First-principles data

optB88-vdW gives a Zr_Ca center in CuPdCa2P2 (P-6m2) (1 out of 18) (remark: doubtful: it includes the strain energy of another functional's geometry) a ΔE_sub of 0.18 eV. DFT (PBEsol) predicts that a neutral As_Gd center in ZnGdAsO (P4/nmm) (relative to the pure elements, supercell of 32 atoms) has an E_f of 6.18 eV. r2SCAN meta-GGA predicts that the (110) surface of TaCo2In (Fm-3m) (4.3 Å film) has a density of electronic states g(E) within roughly 0.2 eV on either side of the Fermi level of 0.769 states/eV per atom, a spin polarization around the Fermi energy of -19.40 % and a maximum local spin moment of 1.250 μB. HSE06 hybrid DFT gives the (110) surface of Ba2Cd (I4/mmm) (11.9 Å film) a density of electronic states g(E) within roughly 0.2 eV on either side of the Fermi level of 0.922 states/eV per atom. HISS gives a (100) slab of CuAgSr (I-4m2) (d_slab = 6.4 Å) a density of electronic states g(E) within roughly 0.2 eV on either side of the Fermi level of 0.380 states/eV per atom. DFT (PBEsol) gives Ir2Na2Rb3KBr12 (Cm) a D_calc of 4.292 g cm⁻³, a mean NN distance of 2.721 Å, a lattice parameter along the a axis of 18.94 Å, a unit-cell parameter b of 7.307 Å, a unit cell dimension c of 12.65 Å and a ∠(a, c) of the conventional cell of 131.9 °. DFT (PBEsol) predicts that a neutral V_Sb center (4-fold site) in Rh4ZrLa2Sb3 (P-4m2) (relative to the pure elements, supercell of 30 atoms) has an E_f of 4.01 eV. DFT-LDA gives a free-standing 2D crystal of Sn3MgO4 (remark: doubtful) an ionization energy of 3.67 eV.